First-principles data

PBEsol+DMFT run on tetragonal Mn₂Cu₉Sb [P4/mmm], constrained to the Mn₂Ni₉Sb lattice finished: largest lasting moment of a d shell in the paramagnet = 3.418 μB, largest instantaneous moment of a d shell = 3.562 μB
MACE-MPA-0 (machine-learned potential) run on rhombohedral ordered Hg₀.₄Zn₀.₆S₀.₄Te₀.₆ [R3m], -1.5% axial strain in the [11̄00] direction finished: energy relative to the unstrained cell = 0.846 meV/atom, uniaxial stress, positive in tension = -0.627 GPa
PET-OMat-S (machine-learned potential) run on monoclinic MgCu₃S₂TeSe [Pm] finished: shear modulus (Hill average) = 10.07 GPa, Young's modulus (Hill average) = 28.64 GPa, Poisson's ratio (Hill average) = 0.422, longitudinal speed of sound in a polycrystal = 3.996 km/s, transverse speed of sound in a polycrystal = 1.465 km/s, elastic Debye temperature = 178.1 K
rVV10 run on trigonal ordered Hf₀.₈Ti₀.₂SSe [P3m1], +1% equibiaxial strain in (0001) finished: energy relative to the unstrained cell = 2.057 meV/atom, mean in-plane stress, positive in tension = 1.379 GPa
AM05 run on hexagonal SrPdAl [P6̄2m] finished: volume = 21.8 Å³ per atom
DFT (r2SCAN) run on monoclinic GaAl₆NAs₆ [Cm], -1.2% axial strain in the [100] direction finished: lattice constant a = 16.52 Å, lattice constant b = 3.906 Å, lattice constant c = 9.501 Å, density = 4.031 g/cm³, mean distance to the nearest neighbour = 2.296 Å, shortest distance from N to its first shell of neighbours = 1.919 Å
hybrid DFT (HSE06) run on zinc-blende magnesium selenide finished: theoretical smallest direct gap = 3.652 eV; vs experiment: band gap 4.05 eV (zinc blende, 300 K)
MACE-MPA-0 (machine-learned potential) run on rhombohedral SnB₂ZrO₆ [R3̄] finished: shear modulus (Hill average) = 36.78 GPa, Young's modulus (Hill average) = 98.60 GPa, elastic constant C11 = 210.4 GPa, elastic constant C12 = 91.09 GPa, elastic constant C13 = 75.69 GPa, elastic constant C33 = 100.6 GPa
SevenNet-0 (machine-learned potential) run on monoclinic RePt₃S₈ [C2/m] (remark: doubtful: it includes the strain energy of another functional's geometry) finished: formation energy = -0.33 eV per atom
SevenNet-l3i5 (machine-learned potential) run on tetragonal ScPb₂TaO₆ [P4/mbm] finished: volume = 13.8 Å³ per atom
DFT (r2SCAN) run on hexagonal Ta₄Al₂₃ [P6₃/mmc], constrained to the V₄Al₂₃ lattice (remark: without LO-TO splitting) finished: highest zone-center phonon = 491 cm⁻¹
DFT (r2SCAN) run on monoclinic CuSb [P2₁/m], at 8 GPa finished: density of states within about 0.2 eV of the Fermi level = 0.366 states/eV per atom, mean Fermi velocity = 10.44 10⁵ m/s